First-principles data

Task: estimate the PBE result for orthorhombic PtSi (Pnma).
Answer: a-axis length 5.661 Å, unit-cell edge length b 3.624 Å, cell parameter along the c axis 5.996 Å, crystal density 12.05 g/cm^3, average nearest-neighbor distance 2.439 Å and minimum interatomic distance 2.439 Å
When it is measured, a = 5.93 Å (oP8, on the paper's own axes) and the density is 12.4 g/cm³ (MnP type).

Task: estimate the PBEsol result for rhombohedral PbSnSTe (R3m).
Answer: a-axis length 4.303 Å, cell parameter along the c axis 20.99 Å, crystal density 7.185 g/cm^3, average nearest-neighbor distance 2.971 Å and minimum interatomic distance 2.895 Å